DFT results

Formula; Symmetry; Functional; Electron effective mass m* [m_e]
Cs2SiCl3I3; R3m; DFT-PBE; 0.39